DFT results

[r2SCAN] scandium zinc nitride Sc3ZnN in Imma, neutral Zn_{N}, 30-atom cell: cell spin magnetic moment = 0.941 Bohr magnetons, maximum site-projected spin moment = 0.086 Bohr magnetons
[PET-MAD-S 1.6 (machine-learned potential)] SrMgCu2 in P63/mmc, neutral Cu interstitial, 32-atom cell, from the pure elements: E_form = 0.72 eV
[vdW-DF-cx] CaFePN in P4/nmm, (100) surface plane, 5.4 Å film: work function Φ = 3.33 eV
[vdW-DF-cx] K2SrZn2Se2S2 in Cm (remark: doubtful: it includes the strain energy of another functional's geometry): enthalpy of formation = -1.26 eV per atom